DFT results

Calculations on AuSr2P (R-3m) with GGA-PBEsol yield a longitudinal wave velocity of the polycrystalline aggregate of 3.286 km/s, a vt (polycrystal) of 1.840 km/s and a Debye characteristic temperature from elastic data of 196.1 K.
Calculations on ZrScBa2O6 (Fm-3m) with PET-OMAD-S (machine-learned potential) yield a longitudinal wave velocity of the polycrystalline aggregate of 6.329 km/s, a vt (polycrystal) of 3.556 km/s and a Debye characteristic temperature from elastic data of 483.1 K.